First-principles data

r²SCAN+rVV10 predicts that the etch step (*Si)(*SiH)2SiF + HF(g) → (*SiH)2SiF2 + *SiH (HF breaking the Si-Si back bond) on (110)-oriented silicon in which every top surface atom carries one H atom (periodic slab with a lateral area of 1.25 nm²) has a zero-point contribution to the activation barrier measured from the adsorbed reactant of -0.08 eV, a ΔE_ZPE of the transition state vs. separated reactants of -0.02 eV, a zero-point energy correction to the adsorption energy prior to reaction of 0.06 eV and a ΔZPE_rxn (separated reactants → product) of 0.02 eV.
r²SCAN+rVV10 gives the etch step (*O)3Si(OH) + H2O(g) → (*O)2Si(OH)2 + *OH (H2O breaking the Si-O back bond, with a neighbouring group of the surface as the proton's relay) on a-SiO₂ with 4.1 surface OH sites per nm² (Si center with Si-O distances of 1.59, 1.62, 1.64 and 1.65 Å before reaction, 1.65 Å bond cleaved, 1.45 nm² simulation cell) (remark: one patch of a glass that a learned potential made; one site of one small amorphous model; the surface is metastable, as it has a lower form) a zero-point contribution to the activation barrier measured from the adsorbed reactant of -0.12 eV, a ΔE_ZPE of the transition state vs. separated reactants of -0.02 eV, a zero-point energy correction to the adsorption energy prior to reaction of 0.1 eV and a ΔZPE_rxn (separated reactants → product) of 0.06 eV.
r²SCAN+rVV10 predicts that the etch step (*Ge)2(*SiH)GeH + H2O(g) → (*Ge)(*SiH)GeH(OH) + *GeH (H2O breaking the Ge-Ge back bond) on 2×1-reconstructed Si₀.₅Ge₀.₅(100) surface, one H per dimer atom (lateral cell area of 1.22 nm²) (remark: one random arrangement of the alloy) has a zero-point energy contribution to the activation energy from the adsorbed state of -0.10 eV, a ZPVE correction to the saddle-point energy relative to isolated reactants of -0.05 eV, a ZPE correction to the adsorption energy before reaction of 0.05 eV and a ΔE_ZPE for the reaction, from isolated reactants to product of -0.01 eV.
r²SCAN+rVV10 gives the etch step (*N)2(*NH)HfF + H2O(g) → (*N)2HfF(OH)···*NH2 (H2O adding across the Hf-N back bond (to *NH); Hf in place of the reacting Si atom; the site also has a dative bond to *NH) on β-Si3N4(0001) with 6.0 NH2 and 6.0 NH per nm² (1.50 nm² cell) a zero-point contribution to the activation barrier measured from the adsorbed reactant of -0.10 eV, a ΔE_ZPE of the transition state vs. separated reactants of 0.04 eV, a zero-point energy correction to the adsorption energy prior to reaction of 0.14 eV and a ΔZPE_rxn (separated reactants → product) of 0.15 eV.
r²SCAN+rVV10 gives the reaction AsH3(g) → AsH2* + H* (dissociative adsorption) at the two atoms of one dimer (bare Ge and bare Ge) on otherwise H-covered Ge(001)-2×1 (2.56 nm² cell) a ZPE contribution to the surface reaction barrier Ea, referenced to the adsorbed reactant of -0.09 eV, a ΔE_ZPE of the TS with respect to the separated reactants of -0.03 eV, a ZPE correction to the adsorption energy of the unreacted adsorbed state of 0.06 eV and a change in zero-point energy from the separated reactants to the product of 0.04 eV.